First-principles data

| Compound | Symmetry | System | Functional | Substitution energy [eV] |
|---|---|---|---|---|
| Ca2Pt4ZnSi3 | P-4m2 | Ga substituting for Pt (site 2 of 3), 1 in 16 | PET-MAD-S 1.6 (machine-learned potential) | 1.5 |